Relaxed structures from a DFT study of Ta on Zr's site next to interstitial H in ZrO2 (P21/c)

They can include metastable forms, forms that only their symmetry keeps from distorting, and reference structures, such as a clean host or a free molecule. Many lattices were held, and may come from another functional. Learned potentials proposed many of the starting structures, and made any amorphous part.

A supercell with the defect (1 H, 96 O, 1 Ta and 47 Zr atoms, charge -1, net moment 1 μB), relaxed in HSE06:
145
Lattice="-4.2917 -10.4497 -5.2508 4.2917 -10.4497 5.2508 -11.1685 5.2249 5.2802" pbc="T T T"
Zr -3.393 -10.226 -3.752
O -4.967 -9.116 -2.753
O -4.52 -11.748 -2.537
O -4.505 -6.588 -2.505
O -2.625 -14.76 -1.84
O -2.624 -9.553 -1.849
O -7.768 -9.529 -1.817
O -2.681 -4.448 -1.815
Zr -6.081 -10.684 -1.511
Zr -6.061 -5.453 -1.52
Zr -3.833 -13.27 -1.125
Zr -8.972 -8.056 -1.08
Zr -3.817 -8.07 -1.1
O -2.113 -17.374 -0.778
O -2.112 -12.154 -0.798
O -12.374 -6.964 -0.787
O -2.092 -6.974 -0.796
O -7.263 -6.928 -0.766
O -7.291 -12.138 -0.71
O -0.181 -19.555 -0.13
O -5.384 -14.394 -0.13
O -0.231 -14.393 -0.134
O -10.524 -9.185 -0.102
O -5.382 -9.182 -0.11
O -0.227 -9.183 -0.122
O -10.524 -3.957 -0.108
O -5.394 -3.968 -0.116
O -0.209 -3.978 -0.135
O -4.93 -11.72 0.123
O -4.921 -6.499 0.132
O -10.069 -6.493 0.153
H -1.609 -0.244 0.235
O -3.054 -13.955 0.776
O -8.196 -8.739 0.814
O -3.047 -8.744 0.797
O -13.329 -3.519 0.812
O -8.195 -3.518 0.804
O -3.056 -3.501 0.772
Zr -1.381 -2.275 1.005
Zr -1.334 -18.071 1.101
Zr -6.505 -12.84 1.125
Zr -1.342 -12.839 1.095
Zr -11.65 -7.615 1.12
Zr -6.487 -7.613 1.117
Zr -1.333 -7.62 1.104
Zr -11.641 -2.393 1.12
Zr -6.486 -2.391 1.115
Zr 0.91 -15.467 1.517
Zr -4.238 -15.446 1.524
Zr -4.245 -10.23 1.537
Zr -9.395 -5.004 1.55
Zr -4.238 -4.988 1.525
Zr 0.888 -4.977 1.516
Zr -9.401 -10.225 1.553
Zr 0.929 -10.231 1.556
Zr -4.258 0.223 1.552
O -2.536 -16.565 1.842
O -2.538 -11.352 1.844
O -2.535 -6.116 1.829
O -7.696 -0.905 1.846
O -7.696 -11.347 1.878
O -12.837 -6.12 1.855
O -7.695 -6.135 1.87
O -2.697 -1.034 1.987
O -5.802 -14.335 2.512
O -0.665 -14.336 2.491
O -10.96 -9.104 2.525
O -5.808 -9.105 2.52
O -0.647 -9.109 2.508
O -10.959 -3.886 2.527
O -5.811 -3.884 2.516
O -0.66 -3.835 2.481
O -5.816 1.343 2.52
O -5.352 -17.019 2.763
O -10.516 -11.789 2.778
O -5.356 -11.792 2.764
O -0.203 -11.799 2.751
O -10.51 -6.565 2.784
O -5.358 -6.567 2.765
O -0.211 -6.561 2.753
O -10.51 -1.349 2.775
O -5.392 -1.346 2.78
O -8.615 -14.774 3.429
O -3.472 -14.769 3.42
O -3.476 -9.552 3.427
O -8.627 -4.321 3.44
O -3.478 -4.313 3.418
O -8.631 0.888 3.424
O 1.677 -9.556 3.464
O -8.632 -9.54 3.456
Zr -6.92 -15.904 3.739
Zr -1.761 -10.675 3.738
Zr -1.767 -5.433 3.721
Zr -12.087 -10.668 3.752
Zr -6.923 -10.669 3.756
Zr -12.08 -5.442 3.751
Zr -6.92 -5.447 3.753
Zr -12.08 -0.229 3.758
Zr -6.937 -0.227 3.751
Zr 0.489 -13.317 4.125
Zr -9.824 -13.295 4.162
Zr -4.671 -13.287 4.164
Zr -4.675 -8.057 4.169
Zr 0.481 -8.068 4.163
Zr -9.832 -8.049 4.187
Zr -9.834 -2.836 4.182
Zr -4.678 -2.833 4.178
Zr -9.839 2.395 4.16
O 2.298 -12.417 4.263
O -8.11 -12.159 4.486
O -2.963 -12.163 4.474
O -8.134 -6.915 4.52
O -2.966 -6.93 4.464
O -8.128 -1.716 4.492
O -1.106 -9.18 5.136
O -6.244 -9.175 5.153
O -6.245 -3.954 5.153
O -10.942 -11.702 5.4
O -5.778 -11.719 5.392
O -0.624 -11.722 5.381
O -10.942 -6.488 5.414
O -5.789 -6.495 5.393
O -0.641 -6.482 5.384
O -10.945 -1.277 5.407
O -5.797 -1.271 5.41
O -10.802 3.918 5.358
O -9.084 -8.706 6.107
O -3.908 -8.733 6.054
O 1.217 -8.718 6.076
O -9.07 -3.509 6.077
O -3.915 -3.52 6.065
O -9.043 1.7 6.057
Zr -7.361 -7.592 6.414
Zr -2.2 -7.607 6.361
Zr -7.363 -2.389 6.395
Zr -5.108 -10.226 6.795
Zr -5.135 -5.012 6.818
O -8.537 -11.345 7.093
O -3.395 -6.122 7.098
O -8.561 -0.896 7.12
O -8.503 -6.061 7.172
O -6.683 -9.115 7.775
O -6.697 -3.884 7.793
O -6.193 -6.572 8.01
Ta -7.788 -5.455 9.101
